Simulation summary

We ran PBEsol+D3(BJ) on trigonal magnesium plumbide (P-3m1) and found that its mean density of states in a window of roughly ±0.2 eV centred on EF is 0.333 states/eV per atom.
We ran PET-MAD-S 1.6 (machine-learned potential) on tetragonal InGaAl2N4 (I-4) (under an applied pressure of 10 GPa) and found that its volume per atom is 11.2 Å³ per atom.
When orthorhombic ZrP2S6 (Fdd2) (under biaxial strain of +1.2% in the (100) plane) is calculated with PET-MAD-S 1.6 (machine-learned potential), the volume per atom is 28.3 Å³ per atom.
When TiVO4 (Pc) is calculated with r2SCAN, the mean density of states in a window of roughly ±0.4 eV centred on EF is 0.286 states/eV per atom and the largest single-site spin moment (m_max) is 1.014 Bohr magnetons.
When monoclinic Li2TaNbO6 (C2) is calculated with HSE06@PBE, the calculated bandgap energy is 5.78 eV.
When Ta3WC4 (P-1) (C2/m order with 42% unlike pairs) is calculated with PBE, the volume per atom is 11.0 Å³ per atom.
When monoclinic MgSnGe2Sb4 (Cm) (under uniaxial strain of +1.5% in the [010] direction) is calculated with r2SCAN (remark: doubtful), the strain energy is 1.465 meV per atom.
We ran PBEsol on trigonal SnSi7 (P3m1) and found that its volume per atom is 21.6 Å³ per atom.
When cubic VSi3 (Pm-3n) is calculated with PBEsol, the volume per atom is 13.1 Å³ per atom.
We ran PBEsol on monoclinic zinc metavanadate (C2) (under uniaxial strain of +1.5% in the [001] direction) and found that its electron band mass is 3.17 mₑ.
We ran HSEsol on orthorhombic Mg2CrWO8 (Amm2) and found that its calculated bandgap energy is 3.85 eV.
When Cr2In (I4/mmm) (+1.8% shear strain between [100] and [001]) is calculated with r2SCAN, the nearest-neighbor distance averaged over all atoms is 2.504 Å, the smallest first-neighbour distance of chromium is 2.355 Å and the longest Cr bond length in the first coordination shell is 2.400 Å.